heavily doped Ge (Fd-3m) with C substituting for 0.781% of the host atoms (3.4×10²⁰ cm⁻³), neutral dopants in a periodic supercell, undoped r2SCAN lattice parameters, without SOC, CBM taken at L
functional: r2SCAN meta-GGA
remark: not checked against measurements; other states lie between the host-like edges
computed occupied–unoccupied gap of the doped cell on the sampled k-grid: 0.012 eV

SnO2 (P42/mnm) with Bi on 4.17% of the Sn sites (1.1×10²¹ cm⁻³), periodic array of neutral dopants, at the undoped r2SCAN lattice, no spin-orbit coupling
functional: r2SCAN meta-GGA
remark: not checked against measurements; a negative gap means that bands overlap; its carriers are neither clearly free nor bound
computed occupied–unoccupied gap of the doped cell on the sampled k-grid: -0.242 eV

3.0×10²¹ cm⁻³ Sn-doped SiC (polytype 4H, P63mc, C-site dopant fraction 6.25%), neutral dopant in a periodic supercell, hexagonal site with 4 Si neighbors, undoped r2SCAN lattice parameters, 3m site symmetry, without SOC
functional: HSE06 on r²SCAN geometries
remark: not checked against measurements; another form is close in energy, and other methods may prefer it; a negative gap means that bands overlap; the doped cell is a semimetal
computed occupied–unoccupied gap of the doped cell on the sampled k-grid: -0.840 eV

Fd-3m Ge with [Pb_Ge] = 1.4×10²¹ cm⁻³ (3.12% of lattice sites), neutral dopants in a periodic supercell, undoped r2SCAN lattice parameters, without SOC, CBM taken at L
functional: TASK on r²SCAN geometries
remark: not checked against measurements; other states lie between the host-like edges
computed occupied–unoccupied gap of the doped cell on the sampled k-grid: 0.633 eV

InGaZnO4 (R3m) with B on 25% of the In sites (3.1×10²¹ cm⁻³), crystal with Ga and Zn in separate layers, periodic array of neutral dopants, at the undoped r2SCAN lattice, site symmetry m, no spin-orbit coupling
functional: HSE06 on r²SCAN geometries
remark: not checked against measurements; the host is distorted throughout the cell; other states lie between the host-like edges
computed occupied–unoccupied gap of the doped cell on the sampled k-grid: 3.114 eV

InGaZnO₄:Se (R3m, 2.78% substitution on the O site, [Se] = 1.4×10²¹ cm⁻³), crystal with Ga and Zn in separate layers, periodic array of neutral dopants, site beside 1 Ga and 3 Zn, at the undoped r2SCAN lattice, site symmetry m, no spin-orbit coupling
functional: r2SCAN meta-GGA
remark: not checked against measurements; another form is close in energy, and other methods may prefer it
computed occupied–unoccupied gap of the doped cell on the sampled k-grid: 1.315 eV

Si3Ge (P-4m2) with N on 4.17% of the Si sites (1.5×10²¹ cm⁻³), ordered alloy, periodic array of neutral dopants, site beside 4 Si, at the undoped r2SCAN lattice, site symmetry m, no spin-orbit coupling
functional: LAK on r²SCAN geometries
remark: not checked against measurements; another form is close in energy, and other methods may prefer it; other states lie between the host-like edges
computed occupied–unoccupied gap of the doped cell on the sampled k-grid: 0.610 eV